Simulation summary

clean (101) face of anatase-phase TiO₂, etch step F2(g) → F (on 1 O) + F (on 1 Ti) (F2 breaking its F-F bond), simulation cell of 1.16 nm²
functional: r²SCAN+rVV10
zero-point correction to the activation barrier (from the adsorbed state): -0.01 eV
zero-point correction to the transition-state energy (relative to the separated reactants): 0.01 eV
zero-point correction to the adsorption energy before reaction: 0.01 eV
zero-point correction to the reaction energy (from the separated reactants to the product): 0.03 eV

Ti replacing Si at the coincidence-lattice interface between Ru(0001) and Si-terminated CoSi₂(111), areal solute density 1/0.86 nm⁻², commensurate 7:13 surface cells, θ = 5.2°, ε(Ru) = 2%, 2%
functional: DFT (PBEsol)
remark: the same calculation in r2SCAN missed its lab check; an idealized interface, with no sites tried inside the Ru; the conductor would break within itself first
Rice-Wang change in the work of separation per solute atom (negative if embrittling) (solute on the CoSi2 fracture surface): 0.24 eV

clean (111) surface of iridium, band of the bend of CH bonded to two C and Pt (mixed with the C-C stretch of CH bonded to two C and Pt; the 2nd highest in wavenumber of 4 such; one mode per cell) at the reacting site after the step Pt(MeCp)Me3 → C9H15Pt* + H* (Pt(MeCp)Me3 dissociates at a C-H bond of the ring's methyl), in-plane cell area of 1.0 nm²
functional: rev-vdW-DF2
remark: such values missed their lab check in r2SCAN+rVV10; the product may have lower forms
harmonic wavenumber: 1048 cm-1

CaSi in Cmcm, Va_Ca-Oᵢ
functional: RPBE + defect scattering theory
remark: not checked against measurements; only metastable, as the same atoms are lower as a pair
residual resistivity in the dilute limit (averaged over directions): 51.5 μΩ cm per at.%

amorphous InGaZnO₄ with a surface OH density of 6.9 nm⁻², band of the antisymmetric Ga-O stretch of OH bonded to Ga and W (mixed with the skeletal bend at W bonded to four F and three O; symmetric W-O stretch of OH bonded to Ga and W; one mode per cell) at the reacting site after the step O-WF5* + H2O → O-WF4(OH)* + HF (earlier: WF6 binds at O-H and loses F as HF), in-plane cell area of 1.2 nm²
functional: rev-vdW-DF2
remark: not checked against measurements; one small patch, and a learned potential made the glass; the product may have lower forms
infrared intensity (per cell, field normal to the surface): 8.7 km/mol

zinc-blende InP in F-43m, Nb on In's site, in its lowest form at each charge
functional: DD-r²SCAN
relaxation volume (charge 0): -3.2 Å³
slope of the formation energy with tensile biaxial strain in the (001) plane (charge 0): 13 meV/%
slope of the formation energy with tensile strain under uniaxial stress along [110] (charge 0): 6 meV/%

Al₃Nb in I4/mmm, B bound to the Nb vacancy, B with 4 Al and 1 Nb neighbors
functional: r2SCAN meta-GGA
Bader charge of B: -2.80 e
Bader volume of B: 21.5 Å³

bare Si(111) reconstructed 2×2 with adatoms and rest atoms, surface Si atom (bonded to 3 Si, and to Si of the adsorbate; 1.0 Å below the adsorbate-free surface's top heavy atom) beside reacted SiMe3Cl (split into C3H9Si (on Si) and Cl (on Si)), surface coverage 0.65 nm⁻²
functional: r²SCAN ΔSCF on r²SCAN+rVV10 geometries
remark: its lab check passed, but had no case like this; the real surface's full reconstruction is left out; other products may be lower
core-level Si 2p3/2 binding energy (from the vacuum level of the adsorbate-free surface, calibrated to one measured line): 103.92 eV
core-level Si 2p3/2 binding-energy shift (relative to the substrate's own line): -0.15 eV
initial-state part of the Si 2p3/2 shift (relative to the substrate's own line): -0.31 eV
final-state (screening) part of the Si 2p3/2 shift (relative to the substrate's own line): 0.16 eV

Ni₃Si in Pm-3m, Co in solid solution, element-rich limits at μ_i = μ_i(pure element) or where a vacancy formation energy reaches zero, other compounds neglected
functional: r2SCAN meta-GGA
remark: this method missed its lab check; this route is in doubt
equilibrium activation energy of diffusion by Ni vacancies, from its most stable site (Ni-rich): 2.69 eV
equilibrium activation energy of diffusion by Ni vacancies, from its most stable site (Si-rich): 2.11 eV

the reaction NH3* → NH2* + H* on Ru(10-15) precovered with 1.2 chd per nm², 1.69 nm² cell, chd: 1,3-cyclohexadiene
functional: r²SCAN+rVV10//rev-vdW-DF2
remark: the same calculation in rev-vdW-DF2 missed its lab check on clean surfaces' barriers; any barrier to entering the layer is left out
energy of the transition state relative to the gas-phase reactant: -0.26 eV

hexagonal La₂O₃ in P-3m1, Zn_La, charge -2, spin 1/2, about Cs symmetry, nucleus: La with 7 O at 2.39 to 2.73 Å, 5.54 Å from the atom with the most spin
functional: HSE06 hybrid DFT
remark: this charge is never the stable one
net spin on the atom (in its Voronoi cell): 0.003 electrons
net d spin on the atom (in its PAW sphere): 0.001 electrons
net f spin on the atom (in its PAW sphere): 0.001 electrons

Hf diffusion along the Σ3 (111)[1-10] symmetric tilt grain boundary in fcc Cu
functional: DFT (PBEsol)
remark: the same calculation in r2SCAN missed its lab check
migration barrier of the pair of substitutional Hf and a vacancy on Cu sites (along [1-10]): 0.70 eV
migration barrier of the pair of substitutional Hf and a vacancy on Cu sites (along [11-2]): 0.70 eV